When Pd3Au2Al2 (space group C2/m) is calculated with DFT (r2SCAN), the interband ε2 (0.5 eV) is 64, the interband ε2 (0.75 eV) is 36, the interband ε2 (1 eV) is 24, the interband ε2 (1.25 eV) is 19, the interband ε2 (1.5 eV) is 15 and the interband ε2 (2 eV) is 12. We ran r2SCAN shifted to the HSE06 gap on Rb2TiSi6O15 (space group Cc) and found that its onset of direct absorption at 1 per μm is 5.58 eV, its calculated onset above band gap is 0.03 eV, its onset of direct absorption at 10 per μm is 5.84 eV, its direct absorption at 589 nm is 0.00 per μm and its efficiency of an ideal solar cell 0.5 μm thick by direct absorption is 0.0 %. When Cs2UAs2S6 (space group No. 12) is calculated with r2SCAN+rVV10 shifted to the HSE06 gap, the refractive index at 589 nm (perpendicular to the bc plane) is 2.43, the refractive index at 589 nm (along c) is 3.09 and the refractive index at 589 nm (along b) is 3.24. We ran DFT (r2SCAN) on LaAuAsF (space group No. 129) and found that its states at the Fermi level is 0.007 per eV per atom. We ran DFT (r2SCAN) on NiInGa4 (space group No. 11) and found that its width of hyperbolic range is 0.00 eV and its mean interband ε2 from 800 to 2500 nm is 78. We ran r2SCAN+rVV10 shifted to the HSE06 gap on BaSrPb2Br8 (space group Pmmm) and found that its refractive index at long wavelengths is 2.05, its electronic permittivity is 4.18, its refractive index at 589 nm is 2.13, its birefringence at long wavelengths is 0.005, its birefringence at 589 nm is 0.008 and its Abbe number is 18. When NiRu2Ir6 (space group No. 12) is calculated with DFT (r2SCAN), the quadrupole coupling size (Ru) is 21.4 MHz and the highest NQR line (Ru) is 6.41 MHz. When TiCu4ZnIn2 (space group P4/mmm) is calculated with DFT (r2SCAN), the shear modulus is 41.2 GPa, the Young's modulus is 111 GPa, the Poisson ratio is 0.34, the density is 8.35 g/cm³, the hydrostatic bulk modulus is 119 GPa and the universal anisotropy index is 2.1.